rev-vdW-DF2//r2SCAN+rVV10 predicts that tricarbonyl(trimethylenemethane)ruthenium adsorbed on a full inhibitor layer of butanal (bound by butanal → C4H7O* + ½ H2; 5.4 per nm²) on bare Pt(111) (1.67 nm² cell) (remark: not checked against measurements; the reference layer relaxed to a lower form) has a molecular E_ads, negative for exothermic adsorption of -0.34 eV.
r2SCAN+rVV10 predicts that MoCl5 adsorbed on a full inhibitor layer of benzaldehyde (bound by benzaldehyde → benzaldehyde*; 2.2 per nm²), less one molecule per cell, on bare TiN(100) slab (supercell area of 1.78 nm²) (remark: not checked against measurements; the inhibitors move aside, over an unknown barrier) has a molecular E_ads, negative for exothermic adsorption of -5.69 eV.
HSE06-D3(BJ)//r2SCAN+rVV10 predicts that bis(ethylbenzene)molybdenum adsorbed on amorphous InGaZnO4 film surface with an areal OH density of 6.9/nm² (supercell area of 1.16 nm²) (remark: not checked against measurements; an electron probably moves on adsorption; one patch of a glass that a learned potential made; the slab has a lower form) has a molecular E_ads, negative for exothermic adsorption of -1.40 eV.
rev-vdW-DF2//r2SCAN+rVV10 predicts that MoO2Cl2 adsorbed on a full inhibitor layer of hexanethiol (bound by HexSH → C6H13S* + ½ H2; 5.9 per nm²) on clean Mo(110) surface (supercell area of 1.54 nm²) (remark: not checked against measurements; it binds more strongly between the inhibitors) has a molecular E_ads, negative for exothermic adsorption of -0.57 eV.
rev-vdW-DF2//r2SCAN+rVV10 gives bis(ethylcyclopentadienyl)ruthenium adsorbed on a full inhibitor layer of 1,2,4-triazole (bound by triazole → C2H2N3* + ½ H2; 5.4 per nm²), less one molecule per cell, on clean Cu(111) surface (supercell area of 1.48 nm²) (remark: not checked against measurements) a molecular E_ads, negative for exothermic adsorption of -0.67 eV.
HSE06-D3(BJ)//r2SCAN+rVV10 predicts that tricarbonyl(trimethylenemethane)ruthenium adsorbed on NH2- and H-passivated Si(100)-(2×1) with one of each on every dimer and the NH2 groups lined up on a single side of the row (supercell area of 1.18 nm²) (remark: not checked against measurements) has a molecular E_ads, negative for exothermic adsorption of -0.58 eV.
r2SCAN+rVV10 gives trimethylindium adsorbed on a full inhibitor layer of aniline (bound by aniline + OH* → C6H6N* + H2O; 4.5 per nm²) on amorphous Al2O3 film surface with an areal OH density of 7.2/nm² (supercell area of 1.11 nm²) (remark: not checked against measurements; one patch of a glass that a learned potential made; the slab has a lower form) a molecular E_ads, negative for exothermic adsorption of -0.52 eV.
r2SCAN+rVV10 gives H2 adsorbed on amorphous Ta2O5 with 4.7 OH per nm², carrying the product of O-H* + Mo(NMe2)4 → O-Mo(NMe2)3* + HNMe2 (with further changes of bonds) (supercell area of 1.27 nm²) (remark: not checked against measurements; one patch of a glass that a learned potential made; the precursor's own reaction is doubtful; the slab has a lower form) a molecular E_ads, negative for exothermic adsorption of -0.15 eV.
r2SCAN+rVV10 predicts that triethylaluminium adsorbed on a full inhibitor layer of butanethiol (bound by BuSH → C4H9S* + ½ H2; 6.1 per nm²) on clean W(110) surface (supercell area of 1.48 nm²) (remark: not checked against measurements) has a molecular E_ads, negative for exothermic adsorption of -0.52 eV.
HSE06-D3(BJ)//r2SCAN+rVV10 gives tetrakis(tert-butoxo)hafnium adsorbed on a full inhibitor layer of ethanol (bound by EtOH + OH* → C2H5O* + H2O; 5.9 per nm²), less one molecule per cell, on amorphous HfO2 with 6.7 OH per nm² (1.19 nm² cell) (remark: not checked against measurements; crowded by its periodic images; one patch of a glass that a learned potential made) a molecular E_ads, negative for exothermic adsorption of -1.17 eV.
optB88-vdW//r2SCAN+rVV10 predicts that H2 adsorbed on amorphous MoO3 with 4.1 OH per nm² (a model of molybdenum's native oxide), carrying the product of O-H* + Ru(EtCp)(dmpd) → O-Ru(EtCp)* + Hdmpd (supercell area of 1.46 nm²) (remark: not checked against measurements; one patch of a glass that a learned potential made; the precursor's own reaction is doubtful) has a molecular E_ads, negative for exothermic adsorption of -0.14 eV.
optB88-vdW//r2SCAN+rVV10 gives MoCl5 adsorbed on a full inhibitor layer of butanethiol (bound by BuSH → C4H9S* + H*; 4.4 per nm²), less one molecule per cell, on clean (010) surface of orthorhombic NiSi (Pnma, b < a and b < c) (supercell area of 1.13 nm²) (remark: not checked against measurements; includes a rearrangement of the surface; the reference layer relaxed to a lower form; the slab has a lower form) a molecular E_ads, negative for exothermic adsorption of -1.74 eV.
rev-vdW-DF2//r2SCAN+rVV10 gives MoCl5 adsorbed on a full inhibitor layer of (dimethylamino)trimethylsilane (bound by SiMe3(NMe2) → SiC5H14N* + ½ H2; 1.9 per nm²), less one molecule per cell, on bare TaN(100), cubic phase, distorted (supercell area of 1.54 nm²) (remark: not checked against measurements; its electronic state is in doubt; the ideal slab's distortion is peculiar to this cell) a molecular E_ads, negative for exothermic adsorption of -6.98 eV.
optB88-vdW//r2SCAN+rVV10 predicts that H2 adsorbed on β-Si3N4(0001) with 6.0 OH and 6.0 NH per nm², carrying the product of O-H* + Ru(acac)2(CO)2 → O-Ru(acac)(CO)2* + Hacac (1.50 nm² cell) (remark: not checked against measurements; the precursor's own reaction is doubtful; the slab has a lower form) has a molecular E_ads, negative for exothermic adsorption of -0.33 eV.
rev-vdW-DF2//r2SCAN+rVV10 gives bis(ethylbenzene)molybdenum adsorbed on amorphous WO3, OH coverage 4.1 nm⁻² (native WOx model) (supercell area of 1.46 nm²) (remark: not checked against measurements; an electron probably moves on adsorption; one patch of a glass that a learned potential made; the adsorbed molecule is an ion) a molecular E_ads, negative for exothermic adsorption of -1.48 eV.
rev-vdW-DF2//r2SCAN+rVV10 predicts that tetrakis(dimethylamido)hafnium adsorbed on a full inhibitor layer of aniline (bound by aniline → C6H6N* + H*; 3.6 per nm²) on clean CoSi2(111) surface with Si-Co-Si trilayer termination (supercell area of 1.10 nm²) (remark: not checked against measurements) has a molecular E_ads, negative for exothermic adsorption of -0.65 eV.
rev-vdW-DF2//r2SCAN+rVV10 gives tricarbonyl(trimethylenemethane)ruthenium adsorbed on a full inhibitor layer of benzoic acid (bound by PhCOOH + OH* → C7H5O2* + H2O; 3.4 per nm²), less one molecule per cell, on amorphous SiO2 with 4.1 OH per nm² (1.45 nm² cell) (remark: not checked against measurements; one patch of a glass that a learned potential made; the slab has a lower form) a molecular E_ads, negative for exothermic adsorption of -0.76 eV.
optB88-vdW//r2SCAN+rVV10 predicts that bis(ethylbenzene)molybdenum adsorbed on H-terminated 4H-SiC(0001) (one H per surface Si atom) (supercell area of 0.98 nm²) (remark: not checked against measurements; a structure isn't fully relaxed; crowded by its periodic images; on the hexagonally stacked one of this polytype's two terraces) has a molecular E_ads, negative for exothermic adsorption of -1.02 eV.
r2SCAN+rVV10 gives bis(cyclopentadienyl)dimethylhafnium adsorbed on a full inhibitor layer of acetylacetone (enol) (bound by Hacac → C5H7O2* + ½ H2; 2.5 per nm²), less one molecule per cell, on bare Ru(0001) (1.57 nm² cell) (remark: not checked against measurements) a molecular E_ads, negative for exothermic adsorption of -1.15 eV.
optB88-vdW//r2SCAN+rVV10 predicts that bis(ethylcyclopentadienyl)ruthenium adsorbed on a full inhibitor layer of butanethiol (bound by BuSH + OH* → C4H9S* + H2O; 5.8 per nm²) on hydroxylated hexagonal La2O3(0001), with 10.0 OH per nm² (1.20 nm² cell) (remark: not checked against measurements; crowded by its periodic images; the slab has a lower form; the surface has many forms, and lower ones may exist) has a molecular E_ads, negative for exothermic adsorption of -0.77 eV.
HSE06-D3(BJ)//r2SCAN+rVV10 gives HfCl4 adsorbed on a full inhibitor layer of (dimethylamino)trimethylsilane (bound by SiMe3(NMe2) + H* → SiC3H9* + C2H7N; 2.3 per nm²), less one molecule per cell, on hydroxylated rutile SnO2(110) with terminal and bridging OH at 4.7 and 4.7 per nm² respectively (supercell area of 1.29 nm²) (remark: not checked against measurements; sensitive to the slab's thickness) a molecular E_ads, negative for exothermic adsorption of -2.07 eV.
rev-vdW-DF2//r2SCAN+rVV10 gives MoCl5 adsorbed on a full inhibitor layer of (dimethylamino)trimethylsilane (bound by SiMe3(NMe2) + H* → SiC3H9* + C2H7N; 3.3 per nm²) on Si0.5Ge0.5(100) with OH on each dimer's Si and H on its Ge, on alternate sides of the row (supercell area of 1.22 nm²) (remark: not checked against measurements; one random arrangement of the alloy) a molecular E_ads, negative for exothermic adsorption of -0.68 eV.